Computed values

With DFT (PBEsol), we obtain for orthorhombic Ba2Au4ZnGaIn2 [C222, no. 21] (-1% biaxial strain in the (001) plane) a density of electronic states g(E) within roughly 0.2 eV on either side of the Fermi level of 0.550 states/eV per atom, a strain energy per atom of 0.497 meV/atom and an average in-plane stress (tensile positive) of -0.439 GPa.
Calculations on orthorhombic Mg2ZnCdHf2O8 [Imm2, no. 44] (on the lattice of Mg2ZnCdPt2O8) with PBE0 yield a computed minimum vertical band gap of 5.681 eV.
Calculations on tetragonal HfAg5 [P4/mmm, no. 123] (+2% biaxial strain in the (001) plane) with r2SCAN meta-GGA yield a density of electronic states g(E) within roughly 0.2 eV on either side of the Fermi level of 0.566 states/eV per atom and an average in-plane stress (tensile positive) of 1.198 GPa.
Calculations on monoclinic Ba3Pb2SnS6 [C2, no. 5] with DFT (PBEsol) (remark: doubtful) yield a hole eff. mass (directional harmonic avg.) of 0.822 m₀.
With DSH, we obtain for rhombohedral Rb3YBr6 [R-3, no. 148] a computed minimum vertical band gap of 7.679 eV.
With DFT-LDA, we obtain for hexagonal Ti3Ir2NiSi3 [P-62m, no. 189] a density of electronic states g(E) within roughly 0.2 eV on either side of the Fermi level of 0.887 states/eV per atom.
Calculations on trigonal CsKZn2P2 [P-3m1, no. 164] with DFT (PBEsol) yield a C13 of 10.73 GPa, a C33 of 58.07 GPa, a C44 of 17.59 GPa, a Hill-averaged Poisson ratio of 0.219, a speed of sound (longitudinal, polycrystalline) of 4.417 km s⁻¹ and a polycrystalline transverse sound velocity of 2.650 km s⁻¹.
Calculations on hexagonal NbS [P-6m2, no. 187] with N12-SX yield a computed E_g of 0.0 eV.
With optB86b-vdW, we obtain for monoclinic PtAl [C2/m, no. 12] (remark: doubtful: it includes the strain energy of another functional's geometry) a relative total energy (P213 phase taken as zero) of 66.04 meV/atom.
Calculations on tetragonal CaFeO4 [I4_1/a, no. 88] with DFT (PBEsol) yield a net magnetization of 0.0 μB/atom.
With r2SCAN meta-GGA, we obtain for rhombohedral Sc2SnSb [R-3m, no. 166] an a of 4.009 angstrom, a lattice parameter c of 21.95 angstrom, a calculated density of 5.387 g/cc and a nearest-neighbor distance averaged over all atoms of 2.926 angstrom.
Calculations on RhPt [P4/nmm] with r2SCAN meta-GGA yield a softest optical mode frequency at q = 0 (negative if unstable) of 83.51 1/cm, an ab-plane electron-phonon resistivity at 300 K of 7.740 μΩ-cm, a c-axis electron-phonon resistivity at 300 K of 10.11 μΩ-cm, an electron-phonon coupling parameter of 0.402 and an electronic MFP λ_e (T = 300 K) of 6.278 nm.
Calculations on VWCN [Pmn21] (on the lattice of NbWCN) with HSEsol yield a density of electronic states g(E) within roughly 0.2 eV on either side of the Fermi level of 0.077 states/eV per atom.
Calculations on cubic Mn2IrIn [F-43m, no. 216] with mBEEF (remark: not the ground state) yield a net magnetization of 2.0 μB/atom.
With PET-OMat-S (machine-learned potential), we obtain for monoclinic GaAl2As2Bi [Cm, no. 8] a V/N of 27 Å^3/atom.
Calculations on tetragonal Ba4CaTe5 [I4/mmm, no. 139] with DD-RSH-CAM yield a computed E_g of 2.6 eV.